Hf₂PSe₂ [R3̄m, no. 166] was studied in the Boltzmann equation for a metal (on r2SCAN's electron-phonon coupling, with PBEsol's spin-orbit correction), where its electron mean free path λ at room temperature (r2SCAN, with any SOC correction) equals 4.6 nm, its phonon contribution to the electrical resistivity at room temperature equals 52.82 μΩ-cm, its ρ(300 K) for 8 nm × 8 nm wire (r2SCAN, SOC-corrected where applicable) equals 50.1 μΩ-cm, its Drude relaxation time at room temperature (r2SCAN, with any spin-orbit correction) equals 6.4 fs, its resistivity anisotropy ρ_max/ρ_min (r2SCAN, with any spin-orbit correction) equals 12.85 and its electrical resistivity due to phonon scattering at room temperature in the direction of highest conductivity (r²SCAN plus any spin-orbit coupling correction) equals 36.59 μΩ-cm.
Within derived from AMSET without the carriers' screening of phonons (r2SCAN's bands fitted to HSE06's, with spin-orbit coupling), and from the phonons' Boltzmann equation (r2SCAN+U), La₂MgNiO₆ [R3̄, no. 148] is found to have a p-type zT_max at 600 K with κ_lat extrapolated from 300 K of 0.154.
Within hybrid DFT (HSE06), BaGd₂S₄ [Pnma, no. 62] is found to have a phonon mean-free-path at a normalised accumulated thermal conductivity of 0.5 at room temperature (Peierls–Boltzmann equation, HSE06) of 34.9 nm and a τ_4ph⁻¹/τ_tot⁻¹ for heat-carrying phonons at room temperature (HSE06, Boltzmann equation) of 5.3 %.
Within DFT (r2SCAN), the (303̄1) facet of B₂GdRu₃ [P6/mmm, no. 191] is found to have a surface energy per unit area of 2.34 J/m2.